Calculated properties

Task: estimate the r2SCAN with HSE06 band edges result for a N substitutional on Se in chalcopyrite copper gallium diselenide.
Answer: (0/−) charge transition level above the VBM 0.05 eV and (0/−) charge transition level below the CBM 1.30 eV

Q: What does r2SCAN give for the (001) surface plane of Bi₄Nb₂O₁₁ (space group P1̄) (terminated by half a plane of O over O)?
A: The surface formation energy is 0.40 J/m2.